{"formula": "KAgPtF6", "sg": "P312", "case": "+2% biaxial strain in the (0001) plane, other dimensions held", "xc": "r²SCAN", "calculated band gap E_g [eV]": 2.46}